Calculated properties

Formula; Symmetry; Case; Functional; Remark; Result
amorphous In-Zn oxide (In:Zn = 5:1); -; "O atom (bonded to 4 In; 3.94 Å from the defect) at an O vacancy with one H 2.3 Å away (charge -1; as H on metal; the missing O was bonded to 1 In and 2 Zn; the metals nearest to the vacant site are Zn at 1.5 Å, Zn at 1.6 Å, In at 1.8 Å, In at 3.0 Å and In at 3.7 Å)"; HSE06 on r2SCAN geometries; "such values missed their lab check; a learned potential made the glass; it may ionize in a larger cell; metals trap two of the electrons, and in HSE06 such forms are almost never as stable as charge +1"; nuclear quadrupole coupling constant C_Q of ¹⁷O 2.13 MHz
Sr/Nb-codoped HfO₂ in the antipolar Pbca phase, 3.12 cation% Sr and 6.25 cation% Nb; -; 0 GPa, Hf₂₉Nb₂SrO₆₄ quasirandom supercell, single configuration; HSE06 on r2SCAN+rVV10 geometries; not checked against measurements; computed bandgap (counting any defect levels) 4.6 eV
initially bare hexagonal La₂O₃(0001) after adsorption of 3.3 HF per nm²; -; reaction HF(g) → HF(surface, split or whole), lateral cell area of 1.20 nm²; r2SCAN+rVV10; "not checked against measurements; a rebuilt layer, which a real surface needn't reach"; "mean energy change of the reaction on going from zero to this coverage -2.32 eV; mean energy change of the reaction on going from 1.7 nm⁻² to this coverage -2.74 eV"
F-43m InP containing 3.1×10²⁰ cm⁻³ of B_In defects (1.56% of In sites); -; regular array of uncharged dopant atoms, r2SCAN+rVV10-optimized cell of the undoped host, spin-orbit effects omitted; LAK on r2SCAN geometries; not checked against measurements; "dopant-induced VB edge shift (host-core reference) 0.003 eV; Bloch character retained by the valence band edge 97 %; B contribution to the valence band maximum 0.1 %; ΔE_CBM (doped minus undoped, host cores aligned) -0.119 eV; spectral weight retained by the conduction band edge 86 %; B contribution to the conduction band minimum 2.3 %"
product complex of the gas-phase abstraction Ni(tmeda)Cl2 + NH2 → Ni(CH3N(CH2)CH2CH2N(CH3)CH3)Cl2 + NH3; -; "doublet; tmeda: tetramethylethylenediamine"; ωB97X-D3(BJ); spin-contaminated; "S_rel (298 K, 1 bar, separated reactants as zero) -146.7 J/(mol K); d(Ni–N) of the additional bond between the reactants 2.10 Å; Ni–N Mayer BO (additional inter-reactant bond) 0.44; total Hirshfeld charge of the reactant 1 fragment -0.07 e; total spin population on the atoms of the first reactant 0.95"
Au diffusion along the Σ11 (113)[1-10] symmetric tilt grain boundary in fcc Ir; -; -; RPBE; the same calculation in r2SCAN missed its lab check; "activation energy for diffusion along [1-10] (including any defect formation energy) 2.55 eV; activation energy for diffusion along [33-2] (including any defect formation energy) 3.44 eV; activation energy difference relative to bulk diffusion, along the easiest direction -1.17 eV; activation energy in the easiest direction minus the bulk value, plus the segregation energy -1.59 eV"
monoclinic HfO₂; #14; hafnium–oxygen divacancy (VHf–VO), O sublattice position coordinated by 3 Hf atoms, mean separation 2.08 Å, total spin magnetization 0 μB (charge state 0), 1 μB (charge state -1), metastable state of the 0 defect; DD-r2SCAN; "a lower electronic state was found; one charge is never the lowest (negative U); such values missed their lab check"; photon energy of vertical emission on electron capture at charge 0, if radiative 0.33 eV
amorphous mixed oxide of indium, gallium and zinc in the atomic proportions 1:2:1; -; "In atom (bonded to 5 O; 2.76 Å from the defect) at interstitial H (charge -1; as a hydroxyl; nearest metals Zn at 2.3 Å, Ga at 2.6 Å, In at 2.7 Å, In at 2.7 Å and In at 2.8 Å)"; r²SCAN; "such values missed their lab check, which had only other elements; a learned potential made the glass; metals trap two of the electrons, and in HSE06 such forms are almost never as stable as charge +1; includes a lasting rearrangement of the glass; the sign means little, as η is near 1"; "¹¹⁵In C_Q -256 MHz; quadrupole asymmetry parameter η 0.99"
amorphous LaAlO3; -; reaction Al-O + H2 → Al-H + H-O of one molecule with one Al-O bond, at one 1.76 Å bond picked as typical, with the attacked Al bonded to 4 O, and the leaving O to 2 Al and 1 La at angles of 113° and 125° to the bond; PBE0-D3(BJ) on r2SCAN+rVV10 geometries; "barely checked against measurements; a learned potential made the glass; other bonds change too; probably about 0.2 eV too low, to judge by coupled cluster on molecules; the search is unsure in glasses with a metal; the attacked bond doesn't fully break"; transition-state energy relative to the gas-phase molecule and pristine glass 2.05 eV
polar orthorhombic (Pca21) HfO2 with Ho on 6.25% of the cation sites and compensating vacancies on 1.56% of the O sites; -; stress-free, one quasi-random Hf30Ho2O63 cell, uniform polarization reversal with the polar and spacer layers swapping roles; GGA-PBEsol; "not checked against measurements; another path to the same state is lower"; energy barrier for polarization reversal 93.1 meV per formula unit
Si vacancy near the interface of SiO₂ on the (1-100) face of 4H-SiC; -; 3.7 Å into the 4H-SiC from interface 1, at a site bonded to 4 C, Fermi level at the VBM of 4H-SiC, against Si; r²SCAN; "one site in one model; not checked against measurements"; "formation energy, charge state -1 8.51 eV; formation energy, charge state -2 10.39 eV; formation energy, charge state -3 12.89 eV; formation energy, charge state -4 15.83 eV"
tetragonal ZrSiO₄; #141; Al-for-Si substitution (AlSi), charge 0, spin 1/2, about Cs symmetry, nucleus: Zr with 8 O at 2.07 to 2.30 Å, 2.22 Å from the atom with the most spin; DD-PBE0 on HSE06 geometries; "a lower, rearranged state exists; the isotropic part is numerically unsure by about 3 MHz; the isotropic part lacks core polarization"; ⁹¹Zr isotropic hyperfine coupling constant 8.74 MHz